formula	space group	case	functional	remark	result
hexagonal boron nitride	-	Si-on-B substitution, at the measured lattice, charge 0, spin 1/2, about C3v symmetry, nucleus: B with 3 N at 1.45 Å, 4.05 Å from the atom with the most spin, mean of 3 alike	HSE06	in a test radical the isotropic part was over 25% off the all-electron value	isotropic component of the boron-11 hyperfine interaction -0.10 MHz; A_dip(¹¹B) (A∥ = A_iso + 2A_dip) 0.46 MHz
N3Nb4	I4/mmm, no. 139	Mg_i diffusion	r2SCAN	-	Bader atomic charge of magnesium in the transition-state configuration 1.56 e; μ(Mg) at the transition state 0 μ_B; transition-state relaxation volume 19.7 Å3; shortest Mg-N interatomic distance at the saddle point 1.89 Å; shortest Mg-Nb interatomic distance at the saddle point 2.34 Å
gas-phase dissociative electron attachment e⁻ + PdCl2(cod) → PdCl2⁻ + cod	-	cod: 1,5-cyclooctadiene	ωB97M-V//ωB97X-D3(BJ)	not checked against measurements; far from the other functionals	thermochemical threshold E_th(0 K) -1.58 eV
gas-phase silylation Cu(dmap)2 + Si2H6 → Cu(SiH3)(dmap) + SiH3OCH(CH2N(CH3)2)(CH3)	-	dmap: 1-dimethylamino-2-propoxide	transition-state theory with Eckart tunneling on PBE0-D3(BJ)//ωB97X-D3(BJ)	not checked against measurements	log10 k_HPL at 100 °C (k in cm³/molecule/s) -20.3; log10 k_HPL at 200 °C (k in cm³/molecule/s) -19.3; log10 k_HPL at 300 °C (k in cm³/molecule/s) -18.7; log10 k_HPL at 400 °C (k in cm³/molecule/s) -18.2
Ga-Zn-O in the amorphous phase (Ga:Zn at. ratio 1:2)	-	Ga atom (with a share of the trapped electrons; neighbours O at 1.89, 1.90 and 1.97 Å; nearest metal Zn at 2.47 Å; 3.17 Å from the defect) at interstitial H (charge -1; as a hydroxyl; nearest metals Zn at 2.5 Å, Ga at 2.5 Å, Zn at 2.6 Å, Zn at 2.7 Å and Zn at 3.0 Å)	LAK ΔSCF on r2SCAN geometries	not checked against measurements; a learned potential made the glass; metals trap two of the electrons, and in HSE06 such forms are almost never as stable as charge +1; includes a lasting rearrangement of the glass; without the cell's charged background, about 0.2 eV higher per unit of positive charge	Ga 2p chemical shift in binding energy, referenced to the average of all Ga sites in the defect-free film -0.71 eV
alpha-alumina	R-3c, no. 167	Cu in an interstitial position adjacent to a Zn-on-Al substitution, most stable configuration of each charge state	HSE06	not checked against measurements	relaxation volume in charge state +1 with the Fermi level at the valence band maximum 15.2 Å3; relaxation volume (charge state +1, electron reservoir at the CBM) 23.4 Å3
tungsten mononitride	Pm-3m, no. 221	Be-on-W substitution	r2SCAN	-	QTAIM atomic charge q(Be) 1.66 e; Be site moment, m(Be) 0 μ_B; trace of the relaxation volume tensor -3.6 Å3; shortest beryllium-nitrogen distance 1.73 Å
rock-salt AlN co-doped with 4.17 at.% Ga and 4.17 at.% La (cation basis)	-	zero pressure, one Al44Ga2La2N48 SQS	r2SCAN	the same calculation in r2SCAN+rVV10 missed its lab check	total energy relative to the wurtzite structure 481.1 meV per formula unit
P substituting for Si close to the interface of SiO2 with the polar 4H-SiC surfaces	-	at a depth of 0.8 Å in 4H-SiC, measured from interface 1 between its Si face (0001) and SiO2	HSE06	one site in one model; one charge is only metastable; this method missed its lab check	Fermi level above the 4H-SiC VBM at which charge states +1 and 0 have equal formation energy 3.17 eV
the reaction Al(CH3CH(CH2)CH3)3* → Al(CH3CH(CH2)CH3)2* + CH3CH(CH2)CH3* on Al/Ni-terminated NiAl(110) precovered with 1.2 iPr-amd per nm²	-	1.64 nm² cell, iPr-amd: N,N'-diisopropylacetamidinate	harmonic transition-state theory on RPBE//rev-vdW-DF2	getting through the layer probably has a higher barrier; may be too fast, as any rise to the separated fragments isn't counted	base-10 logarithm of the reaction probability per incident gas molecule at 300 °C, if not blocked by the layer -34.6
Ge at the (10-13)[1-210] symmetric tilt grain boundary in hcp Ru	-	one solute atom per 0.67 nm²	r2SCAN	not checked against measurements; the host has moments that may be an artifact	surface segregation energy from a substitutional site in bulk Ru, solute at its most stable site on either fracture surface (negative if bound) -2.26 eV
In-Zn-O in the amorphous phase (In:Zn at. ratio 5:1)	-	O atom (bonded to 2 In and 1 Zn; 2.72 Å from the defect) at interstitial H (charge -1; as a hydroxyl; nearest metals Zn at 2.5 Å, In at 2.6 Å, In at 2.9 Å, In at 2.9 Å and In at 3.0 Å)	HSE06 on r2SCAN geometries	such values missed their lab check; a learned potential made the glass; it may ionize in a larger cell; metals trap two of the electrons, and in HSE06 such forms are almost never as stable as charge +1	nuclear quadrupole coupling constant C_Q of ¹⁷O 4.49 MHz
normal Si-O bond at the orthorhombic HfO2(100)/amorphous SiO2 interface	-	0.6 Å into the amorphous SiO2 from interface 1, total charge 0, reaction: among the atoms of Si-O + H2O, a step that breaks Hf-O, Hf-O and O-H and forms Hf-O and O-H	RPBE	one path at one site in one model; not checked against measurements	initial-state energy relative to the isolated neutral site and gas-phase H2O -0.48 eV; final-state energy on the reaction path, measured from the unreacted neutral site and isolated H2O 1.12 eV
WO(C6H6) adsorbed on W(110)	-	-	rev-vdW-DF2	this method missed its lab check; an adsorbate's ring lies on the surface, and has nearly left its metal	formation energy referenced to solid W and gas-phase CH4, H2O and H2 3.26 eV
H-decorated P_Si near the interface of a HfO2/SiO2 stack on Si0.75Ge0.25(001) strained to the Si lattice	-	Si0.75Ge0.25 side, 2.1 Å from interface 1, i.e. the upper (001) face of Si0.75Ge0.25 meeting SiO2	HSE06	one site in one model; shallow levels aren't counted; includes a wider rearrangement of the stack	stable charge state for E_F from E_V to E_C in Si0.75Ge0.25 0.00 e
Co(CH2CHCH2)(CO)3 adsorbate on the CoSi(100) slab with mixed Co–Si termination and a pre-existing Co adlayer of 20.5 atoms/nm²	-	A = 1.56 nm²	RPBE//rev-vdW-DF2	the same calculation in rev-vdW-DF2 missed its lab check on clean surfaces; may include the slab's own magnetism; an adsorbed state may be short-lived; it may split as it lands	adsorption energy (negative values indicate binding) -1.43 eV
In-Ga-Zn oxide (amorphous, 4:1:1 metal atomic ratio)	-	O atom (bonded to 3 In; 2.63 Å from the defect) at an O vacancy holding one H (charge -1; as H on metal; the missing O was bonded to 1 In and 2 Ga; nearest metals Ga at 1.6 Å, In at 1.7 Å, Ga at 2.1 Å, In at 3.5 Å and In at 3.6 Å)	HSE06 on r2SCAN geometries	such values missed their lab check; a learned potential made the glass; it may ionize in a larger cell; metals trap two of the electrons, and in HSE06 such forms are almost never as stable as charge +1	nuclear quadrupole coupling constant C_Q of ¹⁷O 5.02 MHz
monoclinic gallium oxide	-	Zr-on-Ga substitution adjacent to a N-on-O substitution, most stable configuration of each charge state	r2SCAN	not checked against measurements	relaxation volume of the defect with charge 0 11.0 Å3; strain derivative of the formation energy in charge state 0 under tensile biaxial strain in the (001) plane -187 meV/%; strain coefficient of the formation energy for uniaxial stress along [100], tension positive, charge state q = 0 -44 meV/%
gaseous CuCl(CNMe)	-	name: chloro(methyl isocyanide)copper	binary-encounter-Bethe (BEB) theory on G0W0 levels//ωB97X-D3(BJ)	not checked against measurements	total electron-impact ionization cross section at 70 eV 12.9 Å²; total electron-impact ionization cross section at 100 eV 13.2 Å²; total electron-impact ionization cross section at 200 eV 11.5 Å²; total electron-impact ionization cross section at 500 eV 7.45 Å²; total electron-impact ionization cross section at 1000 eV 4.74 Å²
gas-phase oxidative addition Cu(hfac) + N2H4 → Cu(hfac)(NH2)2	-	hfac: hexafluoroacetylacetonate	PW6B95-D3(BJ)//ωB97X-D3(BJ)	the same calculation in ωB97M-V missed its lab check on transition metals' reaction enthalpies	298 K reaction enthalpy -18.7 kJ mol⁻¹
Ga-substituted wurtzite Zn0.67Mg0.33O (cation-site fraction 4.17%) with compensating cation vacancies (cation-site fraction 2.08%)	-	stress-free, single Zn29Mg16Ga2O48 special quasirandom structure, lowest-barrier path found without constraints for polarization reversal in 48 formula units	r2SCAN+rVV10	not checked against measurements	ferroelectric switching barrier 33.8 meV per formula unit
reaction Zr(CH3)2Cp2* → Zr(CH3)Cp2* + CH3* on Al-terminated D023-ZrAl3(110)	-	-	RPBE//rev-vdW-DF2	the barrier may be too low, as DFT didn't follow the whole path; the barrier may be far too high, as the path may not begin at the reactant's lowest pose	E_a,app (from the gas-phase reactant) 0.72 eV
EtCp(ads) + O(ads) → cyclo[C(CH2CH2)CHCHCHCH](ads) + OH(ads) on Ir(100)	-	-	optB88-vdW//rev-vdW-DF2	not checked against measurements	reaction energy with each species adsorbed separately -0.43 eV
silicon	Fd-3m, no. 227	interstitial Ge at the perfect 60° dislocation, Burgers vector 1/2⟨110⟩, line along ⟨110⟩, glide plane (111), core structure: glide set, with a 5/7 ring and its core atoms paired along the line, one defect per 15.4 Å of line	r2SCAN	this method missed its lab check; the clean dislocation would itself be charged	E_b to the dislocation (E_b > 0 attractive), E_F at midgap, q_core = 0, q_bulk = +2 2.46 eV